DFT results

ωB97M-V/C-PCM//B3LYP-D4 predicts that Ge-O bond breaking by OH⁻(aq) in GeO₂ modeled as a GeCl(OH)₂-OGeH₃ cluster (plus 3 explicit H2O, etchant conc. 1 M, proceeding associatively) (remark: this method missed its lab check) has a reactant-complex free energy at 25 °C, referenced to the free reactants of -22.8 kJ/mol, a ΔG_TS1 vs. isolated reactants (Ge–O bond making plus 2 H transfers, T = 25 °C) of 6.8 kJ/mol, a Gibbs energy change from the separated reactants to the first intermediate (adduct) at 25 °C of -63.9 kJ/mol, a Gibbs free energy of TS2 (2 H transfers) relative to the separated reactants at 25 °C of 0.2 kJ/mol, a Gibbs free energy of the second intermediate (adduct) relative to the separated reactants at 25 °C of -5.2 kJ/mol and a Gibbs free energy of TS3 (Ge-O bond cleavage) relative to the separated reactants at 25 °C of 0.8 kJ/mol.

DLPNO-CCSD(T)/CBS//B3LYP-D4 plus ωB97M-V/SMD solvation gives water-induced In–P bond scission in aqueous In(OH)₂(H₂O)-PH₂ (a molecular model of InP) (1 further explicit water, in pure water, hydrolysis) (remark: this method missed its lab check; includes the metal's uptake of water; the metal may hold too few waters) a reactant-complex free energy at 25 °C, referenced to the free reactants of 10.4 kJ/mol, a Gibbs energy of the first transition state relative to the separated reactants (3 H transfers, 25 °C) of 103.9 kJ/mol, a Gibbs energy of the reaction intermediate referenced to the infinitely separated reactants (bond still intact, nothing newly coordinated to the metal except water, 25 °C) of 41.3 kJ/mol and a Gibbs free energy of the product complex relative to the separated reactants at 25 °C of 48.8 kJ/mol.

ωB97M-V/C-PCM//B3LYP-D4 predicts that the cleavage of the Ti-O bond in Ti(OH)₃-OSi(OH)₃ (a model cluster for Ti silicate) by aqueous H₃PO₄ (3 additional explicit water molecules, 1 M etchant, pathway in which the metal first binds the incoming group) (remark: this method missed its lab check; includes the metal's uptake of water; the metal may hold too few waters; forms with a further bridge, which can be much lower, were left out) has a reactant-complex free energy at 25 °C, referenced to the free reactants of 0.5 kJ/mol, a free energy of the Ti–O bond-forming transition state TS1 relative to the isolated reactants at 25 °C of -4.9 kJ/mol, a Gibbs free energy of the first intermediate (bond intact, new non-water ligand on the metal) relative to the separated reactants at 25 °C of -34.4 kJ/mol, a ΔG(separated reactants → TS2) at 25 °C (H transfer) of 10.6 kJ/mol, a Gibbs free energy of the second intermediate (bond intact, new non-water ligand on the metal) relative to the separated reactants at 25 °C of -5.5 kJ/mol and a Gibbs free energy of TS3 (Ti-O bond cleavage) relative to the separated reactants at 25 °C of 7.7 kJ/mol.

PBE0-D3(BJ)/SMD//B3LYP-D4 gives the wet-etch step in which aqueous F⁻ breaks the SiHF-Si bond on a Si(100)-like edge of the H-capped Si10 cage (plus 3 explicit H2O, etchant conc. 1 M, proceeding associatively) (remark: this method missed its lab check) a reactant-complex free energy at 25 °C, referenced to the free reactants of 34.8 kJ/mol, a Gibbs energy change from the separated reactants to the first intermediate (adduct) at 25 °C of 15.9 kJ/mol, a G(INT2) − G(separated reactants) at 25 °C (bond broken, new group on the center) of 46.6 kJ/mol, a TS3 free energy referenced to the free reactants (Si-O bond making, 25 °C) of 61.1 kJ/mol, a G(Int3) − G(separated reactants) at 25 °C (Int3: bond cleaved, new group on the centre) of 54.6 kJ/mol and a G_rel of the 4th TS (H transfer, 25 °C, zero at separated reactants) of 58.3 kJ/mol.

DLPNO-CCSD(T)/CBS//B3LYP-D4 plus ωB97M-V/SMD solvation predicts that the aqueous-phase scission of the Si-O linkage by F⁻ in the Si(CH₃)₂(OH)-OH cluster representing a low-κ organosilicate dielectric (plus 3 explicit H2O, etchant conc. 1 M, proceeding associatively) (remark: this method missed its lab check) has a reactant-complex free energy at 25 °C, referenced to the free reactants of 25.9 kJ/mol, a free energy of the Si–F bond-forming transition state TS1 relative to the isolated reactants at 25 °C of 82.0 kJ/mol, a Gibbs free energy change for forming the intermediate adduct from the separated reactants at 25 °C of 63.3 kJ/mol, a G_rel(TS2) at 25 °C (Si–O bond rupture, isolated reactants = 0) of 100.6 kJ/mol and a Gibbs free energy of the product complex relative to the separated reactants at 25 °C of 30.3 kJ/mol.

ωB97M-V/SMD//B3LYP-D4 predicts that the reaction of the HF₂⁻ ion with Si(GeH₃)F₂-H (a cluster model of SiGe) in water that breaks the Si-H bond (plus 3 explicit H2O, etchant conc. 1 M, proceeding associatively) (remark: this method missed its lab check) has a reactant-complex free energy at 25 °C, referenced to the free reactants of 26.0 kJ/mol, a Gibbs energy change from the separated reactants to the first intermediate (adduct) at 25 °C of -2.6 kJ/mol, a ΔG(TS2, Si–F formation + H transfer) vs. separated reactants at 25 °C of 21.0 kJ/mol, a Gibbs free energy of the second intermediate (adduct) relative to the separated reactants at 25 °C of 13.8 kJ/mol, a Gibbs energy of the third transition state relative to the separated reactants (Si-H breaks and H transfer, 25 °C) of 26.1 kJ/mol and a Gibbs free energy of the product complex relative to the separated reactants at 25 °C of -116.8 kJ/mol.

PBE0-D3(BJ)/SMD//B3LYP-D4 gives the aqueous-phase H₃O⁺-promoted hydrolysis of the Si–N linkage in a Si(OSiH₃)₂(OH)-NHSiH₃ cluster representing silicon oxynitride (plus 3 explicit H2O, etchant conc. 1 M, proceeding associatively) (remark: this method missed its lab check) a reactant-complex free energy at 25 °C, referenced to the free reactants of 25.9 kJ/mol, a free energy of the Si–O bond-forming transition state TS1 relative to the isolated reactants at 25 °C of 53.6 kJ/mol, a Gibbs free energy change for forming the intermediate adduct from the separated reactants at 25 °C of 32.8 kJ/mol, a free energy of the second transition state (Si–N bond breaking and hydrogen transfer) with respect to the isolated reactants at 25 °C of 46.2 kJ/mol and a Gibbs free energy of the product complex relative to the separated reactants at 25 °C of -28.5 kJ/mol.

r²SCAN-D4/SMD//B3LYP-D4 predicts that the aqueous cleavage of the Al-O bond of Al(OH)2(H2O)-OSi(OH)3 (a cluster model of a silicate of Al) by NH2OH (by its O) (3 additional explicit water molecules, 1 M etchant, pathway in which the metal first binds the incoming group) (remark: this method missed its lab check; includes the metal's uptake of water; the metal may hold too few waters; forms with a further bridge, which can be much lower, were left out) has a reactant-complex free energy at 25 °C, referenced to the free reactants of -39.9 kJ/mol, a free energy of the Al–O bond-forming transition state TS1 relative to the isolated reactants at 25 °C of -0.5 kJ/mol, a Gibbs free energy of the first intermediate (bond intact, new non-water ligand on the metal) relative to the separated reactants at 25 °C of -33.4 kJ/mol, a Gibbs free energy of TS2 (2 H transfers) relative to the separated reactants at 25 °C of 5.8 kJ/mol, a Gibbs free energy of the second intermediate (bond intact, new non-water ligand on the metal) relative to the separated reactants at 25 °C of -7.6 kJ/mol and a Gibbs free energy of TS3 (Al-O bond cleavage) relative to the separated reactants at 25 °C of 0.9 kJ/mol.

ωB97M-V/C-PCM//B3LYP-D4 predicts that H₂O₂-induced Si–Ge bond oxidation in aqueous medium for a cluster mimicking SiGe beneath a native oxide film (Si(OSiH₃)(GeH₃)₂-GeH₃) (with 3 extra water molecules treated explicitly, 1 mol L⁻¹ etchant, oxidation via a multistep mechanism) (remark: this method missed its lab check) has a reactant-complex free energy at 25 °C, referenced to the free reactants of 38.8 kJ/mol, a Gibbs free energy change for forming the intermediate adduct from the separated reactants at 25 °C of 93.2 kJ/mol, a Gibbs energy of the second transition state relative to the separated reactants (Ge-O forms, Si-Ge breaks, O-O breaks and 2 H transfers, 25 °C) of 108.2 kJ/mol and a Gibbs free energy of the product complex relative to the separated reactants at 25 °C of -410.8 kJ/mol.

ωB97M-V/C-PCM//B3LYP-D4 gives W-O bond breaking by HF₂⁻(aq) in WO₃ modeled as a WO₂(OH)-OWO₂OH cluster (3 additional explicit water molecules, 1 M etchant, pathway in which the metal first binds the incoming group) (remark: this method missed its lab check; includes the metal's uptake of water; the metal may hold too few waters; forms with a further bridge, which can be much lower, were left out) a reactant-complex free energy at 25 °C, referenced to the free reactants of -67.3 kJ/mol, a Gibbs free energy of the first intermediate (bond intact, new non-water ligand on the metal) relative to the separated reactants at 25 °C of -66.2 kJ/mol, a ΔG(TS2, W–F formation + H transfer) vs. separated reactants at 25 °C of -61.9 kJ/mol, a Gibbs free energy of the second intermediate (bond intact, new non-water ligand on the metal) relative to the separated reactants at 25 °C of -116.3 kJ/mol and a Gibbs free energy of the product complex relative to the separated reactants at 25 °C of -64.8 kJ/mol.

r²SCAN-D4/SMD//B3LYP-D4 predicts that the aqueous-phase Cl₂ oxidation of the Si(SiH₃)₂(OH)-SiH₃ cluster model of Si at its Si-Si bond (microsolvated by 3 additional waters, 1 mol/L etchant, concerted oxidation) (remark: this method missed its lab check) has a reactant-complex free energy at 25 °C, referenced to the free reactants of 17.3 kJ/mol, a Gibbs energy of the transition state relative to the separated reactants (2 Si-Cl bonds form, Si-Si breaks and Cl-Cl breaks, 25 °C) of 39.2 kJ/mol and a Gibbs free energy of the product complex relative to the separated reactants at 25 °C of -373.7 kJ/mol.

ωB97M-V/SMD//B3LYP-D4 predicts that the aqueous cleavage of the Si-C bond of Si(OH)3-CH2OH (a cluster model of a low-k film, as made or after a plasma) by HF2⁻ (plus 3 explicit H2O, etchant conc. 1 M, proceeding associatively) (remark: this method missed its lab check) has a reactant-complex free energy at 25 °C, referenced to the free reactants of 20.6 kJ/mol, a free energy of the Si–F bond-forming transition state TS1 relative to the isolated reactants at 25 °C of 46.1 kJ/mol, a Gibbs free energy change for forming the intermediate adduct from the separated reactants at 25 °C of 21.6 kJ/mol, a Gibbs free energy of TS2 (Si–C bond cleavage with H transfer) relative to the separated reactants at 25 °C of 134.0 kJ/mol and a Gibbs free energy of the product complex relative to the separated reactants at 25 °C of -111.8 kJ/mol.